Computed values

Within RPBE//rev-vdW-DF2, the reaction Ru(C6H6)(chd)* → Ru(C6H6)* + chd* on Al/Ru-terminated RuAl(110) (chd: 1,3-cyclohexadiene) (remark: the path may rise further; only an estimate, as no saddle converged; the reactant is unbound in this method, so this means little) is found to have a barrier height from the adsorbed reactant to the transition state of 1.96 eV. Within HISS, interstitial H near the interface of amorphous HfO2 on monolayer WS2 (0.4 Å into the monolayer WS2 from interface 2, bonded to 1 O at charge +1, bonded to 1 Hf at charge -1, Fermi level at the VBM of monolayer WS2, against H2 molecules) (remark: one site in one model; not checked against measurements) is found to have an E_f (q = +1) of -2.53 eV, an E_f (q = 0) of 1.90 eV and an E_f (q = -1) of 3.27 eV. Al(CH3)2Cl* → Al(CH3)2* + Cl* on Al-terminated Al3Ti(110) with 10.0 Cl nm⁻² preadsorbed (surface cell area 1.4 nm²) was studied in r2SCAN+rVV10//rev-vdW-DF2 (remark: the same calculation in rev-vdW-DF2 missed its lab check on clean surfaces' barriers; the surface itself rearranges; the layer rearranges into a lower form than its reference; an adsorbed state may be short-lived; counts from the reactant's rearranged layer; may include a further rebuilding of the surface; the reactant is unbound in this method, so this means little), where its barrier height from the adsorbed reactant to the transition state equals 0.10 eV. Within ωB97X-D3(BJ), gaseous IrCp(NCMe)⁻ (doublet, anion of: (acetonitrile)(cyclopentadienyl)iridium) is found to have an Ir–N separation of 2.065 Å and a Cp–Ir–N bond angle of 158 deg. K on Zn's site in zincite (ZnO) (charge 0, spin 1/2, about Cs symmetry, nucleus: Zn with 4 O at 1.95 to 1.98 Å, 4.67 Å from the atom with the most spin, mean of 2 alike) was studied in r2SCAN on HSE06 geometries (remark: the isotropic part lacks core polarization), where its isotropic hyperfine coupling constant of ⁶⁷Zn equals -4.58 MHz and its ⁶⁷Zn anisotropic hyperfine constant b (A∥ = a + 2b) equals 0.56 MHz. A vacancy on N's site in wurtzite InN (space group P63mc) (charge +1, no free-carrier scattering, 1e20 defects/cm³, averaged over directions) was studied in r2SCAN + T-matrix and Boltzmann transport (remark: this method missed its lab check on dopants that give free carriers; the defect's scattering is probably a little low; a lower structure may have been missed; this charge state may not be the stable one), where its relative lowering of the 300 K lattice thermal conductivity equals 66 % and its defect-induced thermal resistivity at 300 K equals 16 m K/kW. An ordered alloy with Mn on 1 of 8 Ga sites in GaAs (space group #216) (neutral Ga7MnAs8 supercell, space group F-43m) was studied in r2SCAN, where its mean a-axis lattice parameter in terms of the host cell equals 5.678 Å and its μ(Mn) equals 3.85 μ_B. Ti(C6H6)2 on the Si/Ti-terminated (0001) surface of Ti5Si3 was studied in optB88-vdW//rev-vdW-DF2 (remark: the same calculation in rev-vdW-DF2 missed its lab check), where its surface binding energy of the adsorbate, E_b (negative if bound) equals -2.52 eV and its ΔE_f (vs. Ti(s), CH4(g), H2(g)) equals 10.00 eV. Within PBEsol, the band of the O-H stretch of OH bonded to Si (one mode per cell) at the reacting site before the step O-SiMe3* + HfCl4 → O-HfCl3* + SiMe3Cl (earlier: SiMe3(NMe2) binds at O-H and loses NMe2 as HNMe2) on α-cristobalite SiO2(101) with 4.9 single silanols per nm² (1.6 nm² cell) (remark: not checked against measurements) is found to have an infrared intensity per cell for polarization perpendicular to the surface of 32 km/mol. Within r2SCAN on HSE06 geometries, the magnesium–magnesium complex (MgAl–MgAl) in alpha-Al2O3 (charge 0, spin 1, about Ci symmetry, nucleus: Al with 6 O at 1.83 to 2.01 Å, 1.84 Å from the atom with the most spin, mean of 2 alike) (remark: the isotropic part lacks core polarization) is found to have a ²⁷Al Fermi contact coupling A_iso of -10.9 MHz and a b(²⁷Al) = (A_∥ − A_iso)/2 of 0.41 MHz. A Zn atom (with a share of the trapped electrons; neighbours O at 1.95, 2.07 and 2.10 Å; nearest metal Ga at 2.43 Å; 1.54 Å from the defect) at an O vacancy (charge 0; the missing O was bonded to 1 Ga and 2 Zn; nearest metals Ga at 1.4 Å, Zn at 1.5 Å, Zn at 1.8 Å, Ga at 3.3 Å and Ga at 3.4 Å) in amorphous oxide of Ga and Zn in the atomic ratio 1:1 was studied in LAK on r2SCAN geometries (remark: such values missed their lab check; a learned potential made the glass), where its ⁶⁷Zn quadrupolar coupling constant C_Q equals -24.5 MHz and its asymmetry parameter η of the electric field gradient tensor equals 0.57. Hf at the (10-12)[1-210] symmetric tilt grain boundary in hcp Ru (one solute atom per 0.69 nm²) was studied in RPBE (remark: the same calculation in r2SCAN missed its lab check), where its segregation energy at the most stable site, relative to a substitutional site in bulk Ru (negative = favorable segregation) equals -0.84 eV. One impact of a neutral 50 eV Ar atom on Si(100)-(2×1) surface with all dimers doubly occupied by F (one per dimer atom) (0° incidence, aimed 0.1 Å from the midpoint of the widest opening between the uppermost atoms, line of flight 1.89 Å from a Si atom lying 1.2 Å beneath the top and 0.15 Å from another Si atom lying 2.5 Å beneath the top, T_slab = 0 K, depths below the topmost host atom (negative above)) was studied in r2SCAN molecular dynamics (remark: one trajectory, not a mean), where its potential energy change ΔV at 26.2 fs along the trajectory equals 8.73 eV, its potential energy change ΔV at 31.1 fs along the trajectory equals 21.04 eV, its potential energy change ΔV at 32.3 fs along the trajectory equals 24.22 eV, its potential energy change ΔV at 84.7 fs along the trajectory equals 17.80 eV, its potential energy change ΔV at 209.9 fs along the trajectory equals 14.82 eV and its potential energy change ΔV at 377.9 fs along the trajectory equals 14.05 eV. Gold at an interstitial site (Au_i) in trigonal Te was studied in DD-RSH-CAM, where its nearest-neighbor Au-Te distance (charge state +1) equals 2.60 Å. Within harmonic transition-state theory on rev-vdW-DF2, the reaction Mo(N(CH3)2)4* → Mo(CH3NCH2)(N(CH3)2)3* + H* on Si-terminated tetragonal MoSi2(112) precovered with 6.1 Cl per nm² (surface cell area 1.65 nm²) (remark: this method missed its lab check on clean surfaces' barriers; the surface itself rearranges; the layer rearranges into a higher form than its reference, and a lower one may exist; the search may have missed a lower arrangement of the layer; may include a further rebuilding of the surface; any barrier to entering the layer is left out; may be too fast, as any rise to the separated fragments isn't counted) is found to have a base-10 logarithm of the reaction probability per incident gas molecule at 300 °C, if not blocked by the layer of -5.4. An O atom (bonded to 4 In; 3.58 Å from the defect) at interstitial H (charge +1; as a hydroxyl; nearest metals In at 2.5 Å, In at 2.6 Å, Zn at 2.7 Å, In at 2.8 Å and Zn at 2.9 Å) in amorphous oxide of In and Zn in the atomic ratio 2:1 was studied in LAK on r2SCAN geometries (remark: such values missed their lab check; a learned potential made the glass), where its ¹⁷O quadrupole coupling constant (C_Q) equals 2.16 MHz.